Simulation summary

Ti3CrN4 (space group R-3m) by DFT-HSE06 -> electronic DOS in a window of about ±0.4 eV centered on the Fermi energy 0.252 states/eV per atom, spin polarization ratio near the Fermi energy -25.02 %, max. atomic spin moment ms 2.405 Bohr magnetons
Pb2UTeO8 (space group P2_1/c), neutral missing Pb atom (v_Pb), 24-atom cell, from the pure elements by DFT-r2SCAN -> ΔEf 5.43 eV